Computed values

Task: estimate the LDA result for CaTiF<sub>6</sub> (calcium hexafluorotitanate) (space group Fm-3m).
Answer: formation energy from the elements -3.85 eV atom⁻¹

Q: What does GGA-PBEsol give for the magnesium cadmium zinc selenide MgCd<sub>3</sub>Zn<sub>2</sub>Se<sub>6</sub> (space group P1)?
A: The calculated band gap is 0.98 eV.

Q: What does LAK give for In<sub>2</sub>Al<sub>2</sub>PSb<sub>3</sub> (space group R3m) ((0001) biaxial strain, ε = -2%)?
A: The N(E) within ~0.2 eV of E<sub>F</sub> is 0.027 states/eV per atom.

Task: estimate the PET-OMat-S (machine-learned potential) result for ZrNbSb (space group I4/mmm) (remark: without LO-TO splitting).
Answer: ω<sub>max</sub>(Γ) 226 cm-1

Q: What does SevenNet-0 (machine-learned potential) give for Cu<sub>5</sub>Pb intermetallic (space group R32)?
A: The Hill-averaged shear modulus G<sub>H</sub> is 17.67 GPa, the E<sub>Hill</sub> is 50.17 GPa, the elastic stiffness coefficient c<sub>11</sub> is 120.5 GPa, the elastic stiffness coefficient c<sub>12</sub> is 97.57 GPa, the elastic stiffness coefficient c<sub>13</sub> is 88.27 GPa and the elastic stiffness coefficient c<sub>33</sub> is 150.3 GPa.

Task: estimate the GGA-PBEsol result for the francium sodium tantalum oxide FrNa<sub>2</sub>TaO<sub>4</sub> (space group I-42m).
Answer: elastic stiffness coefficient c<sub>33</sub> 53.16 GPa, elastic stiffness coefficient c<sub>44</sub> 13.89 GPa, Hill-averaged Poisson ratio 0.309, aggregate compressional wave velocity V<sub>P</sub> 3.315 km/s, v<sub>t</sub> (polycrystal) 1.744 km/s and Debye temperature from elastic constants 220.4 K

Task: estimate the MVS result for Sc<sub>2</sub>O<sub>2</sub>S (scandium oxysulfide) (space group P-3m1).
Answer: m<sub>e</sub>* 0.82 m0

Q: What does PET-OMAD-S (machine-learned potential) give for Al<sub>2</sub>HF<sub>5</sub> (space group C2)?
A: The bulk elastic modulus is 42 GPa.